{"formula": "Ti2SrRaO6", "sg": "I4mm, No. 107", "xc": "HSE06", "remark": "without LO-TO splitting", "top optical phonon [cm⁻¹]": 815}
{"formula": "CuMg5O6", "sg": "C2/m", "xc": "r2SCAN+U", "bulk modulus [GPa]": 167}
{"formula": "Sc2Si", "sg": "Cmcm", "xc": "r²SCAN", "net moment [μB per atom]": 0.00}
{"formula": "Fe5Mn", "sg": "Cmmm, No. 65", "xc": "r²SCAN", "bulk modulus [GPa]": 150}